Q: What does DFT (r2SCAN) give for Lu4GaNbO10 (space group #9)?
A: The harmonic average of the effective mass of holes over crystal directions is 6.009 m_0.

Q: What does DFT (PBEsol) give for Pd3Nb2Se8 (space group #55) (remark: doubtful)?
A: The harmonic average of the effective mass of holes over crystal directions is 0.797 m_0.

Task: estimate the rev-vdW-DF2 result for BaSrTi2O6 (space group #38) (under biaxial strain of +1% in the (010) plane, other dimensions fixed).
Answer: harmonic average of the effective mass of holes over crystal directions 1.164 m_0

Task: estimate the rev-vdW-DF2 result for WMoTe4 (space group #12) (uniaxial ε_[010] = +1.5%, ε⊥ = 0).
Answer: harmonic average of the effective mass of holes over crystal directions 1.424 m_0, strain energy per atom 2.114 meV atom⁻¹ and uniaxial tensile stress (negative in compression) 1.826 GPa

Q: What does DFT (PBEsol) give for Ga2AlAs3 (space group #9)?
A: The harmonic average of the effective mass of holes over crystal directions is 0.130 m_0 and the energy relative to the Imm2 ordering is -0.029 meV atom⁻¹.

Q: What does PBE+D3 give for Al8P7As (space group #8) (keeping the Ga8P7As lattice)?
A: The harmonic average of the effective mass of holes over crystal directions is 0.238 m_0.

Task: estimate the r2SCAN+D3(BJ) result for ZnPb3O4 (space group #99) (keeping the ZnSn3O4 lattice) (remark: doubtful).
Answer: harmonic average of the effective mass of holes over crystal directions 0.857 m_0

Task: estimate the DFT (PBE) result for InAl2P3 (space group Cmc21).
Answer: harmonic average of the effective mass of holes over crystal directions 0.358 m_0

Task: estimate the DFT (PBE) result for LuAl3O6 (space group #146) (+1.5% isotropic strain within the (11-20) plane) (remark: doubtful).
Answer: harmonic average of the effective mass of holes over crystal directions 2.431 m_0

Task: estimate the DFT (PBEsol) result for a two-dimensional (2D) nanosheet of SnBiInTe4 (remark: doubtful: the gap is so narrow that the bands may be inverted).
Answer: harmonic average of the effective mass of holes over crystal directions 0.216 m_0

Q: What does rev-vdW-DF2 give for SnZnS2 (space group #187) (at 0.5 GPa)?
A: The harmonic average of the effective mass of holes over crystal directions is 1.186 m_0.

Q: What does DFT (PBE) give for CsSrBr3 (space group Pnma) (+3% biaxial strain in the (001) plane) (remark: doubtful)?
A: The harmonic average of the effective mass of holes over crystal directions is 2.916 m_0.

Q: What does LAK give for ZrMoO5 (space group #107) (remark: doubtful)?
A: The harmonic average of the effective mass of holes over crystal directions is 1.587 m_0.

Task: estimate the WC result for Cs2YAgF6 (space group #225) (+4.5% isotropic strain within the (110) plane) (remark: doubtful).
Answer: harmonic average of the effective mass of holes over crystal directions 2.148 m_0

Q: What does DFT (PBEsol) give for MnCd2S3 (space group #119) (remark: doubtful)?
A: The harmonic average of the effective mass of holes over crystal directions is 1.567 m_0.

Task: estimate the revPBE result for Mg2Cd4SeTe5 (space group #25).
Answer: harmonic average of the effective mass of holes over crystal directions 0.271 m_0

Task: estimate the DFT (PBEsol) result for Mg2HfZrO6 (space group #123) (remark: doubtful).
Answer: harmonic average of the effective mass of holes over crystal directions 1.745 m_0

Q: What does rev-vdW-DF2 give for Pb2BiNbO6 (space group #25) (at 4 GPa) (remark: doubtful)?
A: The harmonic average of the effective mass of holes over crystal directions is 1.431 m_0.

Q: What does DFT (PBEsol) give for Mg2SnSiO6 (space group R3) (-1.5% uniaxial strain along [0001]) (remark: doubtful)?
A: The harmonic average of the effective mass of holes over crystal directions is 2.093 m_0.

Q: What does PBEsol+D3(BJ) give for PbSnBr6 (space group R3)?
A: The harmonic average of the effective mass of holes over crystal directions is 1.347 m_0.

Q: What does DFT (PBEsol) give for Hf3TiO8 (space group #71) (ε_[100] = -1.5%, uniaxial)?
A: The harmonic average of the effective mass of holes over crystal directions is 2.100 m_0, the strain energy per atom is 3.418 meV atom⁻¹ and the uniaxial tensile stress (negative in compression) is -6.032 GPa.

Q: What does DFT (LDA) give for Ga4PAs3 (space group Cm)?
A: The harmonic average of the effective mass of holes over crystal directions is 0.109 m_0.

Task: estimate the DFT (PBE) result for Ga4SeS3 (space group #156) (under biaxial strain of +1.5% in the (0001) plane, other dimensions fixed).
Answer: harmonic average of the effective mass of holes over crystal directions 0.328 m_0

Q: What does PBE+D3 give for Sr3NCl3 (space group Pm-3m)?
A: The harmonic average of the effective mass of holes over crystal directions is 0.540 m_0.

Q: What does PBE+D3(BJ)+SOC give for SiWO5 (space group #107) (remark: doubtful)?
A: The harmonic average of the effective mass of holes over crystal directions is 1.095 m_0.

Q: What does RPBE give for Ge4S2SeTe (space group #8) (ε_[001] = -1.5%, uniaxial) (remark: doubtful: it relaxed to a cell whose proportions differ from the given one's by over 8%)?
A: The harmonic average of the effective mass of holes over crystal directions is 0.590 m_0, the strain energy per atom is 1.126 meV atom⁻¹ and the uniaxial tensile stress (negative in compression) is -0.658 GPa.

Q: What does DFT (PBE) give for YSc2InN4 (space group #10) (ε_[001] = -0.5%, uniaxial)?
A: The harmonic average of the effective mass of holes over crystal directions is 0.401 m_0, the strain energy per atom is 0.323 meV atom⁻¹ and the uniaxial tensile stress (negative in compression) is -1.489 GPa.

Task: estimate the PBE+D4 result for Mg3Zn2O5 (space group #12) (+1.6% isotropic strain within the (001) plane) (remark: doubtful).
Answer: harmonic average of the effective mass of holes over crystal directions 0.982 m_0

Task: estimate the DFT (PBEsol) result for Ga5AlP6 (space group Pm) (-1.5% biaxial strain in the (001) plane).
Answer: harmonic average of the effective mass of holes over crystal directions 0.236 m_0, strain energy per atom 5.954 meV atom⁻¹ and half-trace of the in-plane stress tensor (compression negative) -3.084 GPa

Q: What does DFT (PBE) give for ZrTiO4 (space group #12) (ε_[010] = +0.8%, uniaxial)?
A: The harmonic average of the effective mass of holes over crystal directions is 2.703 m_0.

Q: What does DFT (r2SCAN) give for GaBiO4 (space group #152) (under biaxial strain of +3% in the (0001) plane, other dimensions fixed) (remark: doubtful)?
A: The harmonic average of the effective mass of holes over crystal directions is 6.680 m_0.

Q: What does GLLB-SC give for GeSiC2 (space group #115)?
A: The harmonic average of the effective mass of holes over crystal directions is 0.417 m_0.